Simulation summary

HSE06 predicts that a fluorine–niobium defect pair (F_O–Nb_Hf) in monoclinic hafnium(IV) oxide (P21/c, No. 14) (charge -1, spin 1/2, on the O site with 3 Hf at a mean 2.08 Å, about C1 symmetry, nucleus: Hf with 7 O at 2.04 to 2.29 Å, 3.31 Å from the atom with the most spin) (remark: hardly checked against measurements for such a metal; this charge is never the stable one; the isotropic part lacks core polarization) has a ¹⁷⁷Hf A-tensor eigenvalue of smallest magnitude of 7.09 MHz, a principal component of A(¹⁷⁷Hf) with the second-largest magnitude of 7.24 MHz and a ¹⁷⁷Hf A-tensor eigenvalue of largest magnitude of 8.32 MHz.